Computed values

formula & symmetry & method & calculated electronic band gap [eV] \\
\hline
KLiBaSrH$_6$ & F$\bar{4}$3m, #216 & DFT-r2SCAN & 2.67 \\
barium niobium arsenide (Ba$_2$NbAs$_3$) & Pnma, #62 & DFT-HSE06 & 1.21 \\
LiPtPb & F-43m & r2SCAN+rVV10 & 0.00 \\
cesium silver vanadium sulfide (Cs$_2$AgVS$_4$) & Fddd, #70 & r2SCAN+rVV10 & 1.36 \\
W3Co3C & Fd-3m & DFT-r2SCAN & 0.00 \\
NaLi2In4Rh5F30 & P-3 & DFT-HSE06 & 3.12 \\
Li2CO3·H2O & C2/c & HSE06+D3 & 6.85 \\
Mg$_2$Si$_2$AsP$_3$ & C2, #5 & G0W0 with spin-orbit coupling & 2.27 \\
Cu2SiSe3 & Imm2 & DFT-HSE06 & 0.53 \\
MgSi$_4$C$_4$O & R3m, #160 & HSEsol & 3.05 \\
barium mercury oxide (Ba$_5$Hg$_3$O) & P4/mmm, #123 & DFT-HSE06 & 0.00 \\
W$_2$TeSe$_3$ & R3m, #160 & G0W0 with spin-orbit coupling & 1.25 \\
K$_3$NO$_3$PRb & No. 198 & DFT-HSE06 & 2.32 \\
LiNbO2 & P63/mmc & G0W0 with spin-orbit coupling & 2.38 \\
Mg8Ni7ZnBi8 & F-43m & r2SCAN+rVV10 & 0.00 \\
magnesium rhodium telluride (Mg$_2$RhTe$_3$) & P6$_3$/mmc, #194 & DFT-r2SCAN & 0.00 \\
KIr(SO$_4$)$_2$ & C2/m, #12 & DFT-HSE06 & 3.77 \\
LuAP (LuAlO$_3$) & - & HSEsol & 7.87 \\
cesium scandium hydride (Cs$_3$Sc$_2$H$_9$) & R$\bar{3}$c, #167 & DFT-r2SCAN & 3.00 \\
potassium thorium titanium oxide (K$_2$ThTi$_2$O$_7$) & Cmc2$_1$, #36 & DFT-r2SCAN & 3.02 \\
aluminum rhodium oxide (Al$_2$Rh$_4$O$_9$) & P$\bar{3}$c1, #165 & DFT-HSE06 & 3.14 \\
copper zinc titanium oxide (CuZnTiO$_4$) & P4$_1$22, #91 & DFT-HSE06 & 3.63 \\
Cs$_4$Mg$_3$GeI$_{12}$ & R$\bar{3}$m, #166 & DFT-HSE06 & 2.69 \\
In$_4$As$_3$P & P$\bar{4}$3m, #215 & DFT-HSE06 & 0.60 \\